PBEsol predicts that Co4PdNi [P3m1] has an aggregate shear-wave velocity V_S of 3.204 km s⁻¹ and a Debye temperature from elastic constants of 476.3 K.

PET-OMat-S (machine-learned potential) gives Zn2SiGeP3Sb [P1] an aggregate shear-wave velocity V_S of 3.183 km s⁻¹ and a Debye temperature from elastic constants of 375.5 K.